Crystal	Space group	Functional	Result
orthorhombic Ga2GeO5	Pnnm	DFT-r2SCAN	hole effective mass along b 3.0 m_0; effective mass of holes in the a direction 6.2 m_0; c-axis hole mass mh,c 17 m_0
rhombohedral GST427	-	DFT-HSE06	computed Eg^dir 0.54 eV; computed band gap including spin-orbit coupling 0.28 eV; computed direct band gap with SOC 0.28 eV